formula, symmetry, system, method, remark, maximum zone-center phonon frequency (no LO-TO splitting) [cm^-1]
SrCuSn2Si, I4mm, at the lattice parameters of SrPtSn2Si, HSE06 hybrid DFT, without LO-TO splitting, 312
K2Mg2PBi, P4mm, -, DFT (PBEsol), without LO-TO splitting, 292
Mo3Cu, P2/m, -, WC, without LO-TO splitting, 243
InAl3N3P, Amm2, -, DFT (PBEsol), without LO-TO splitting, 560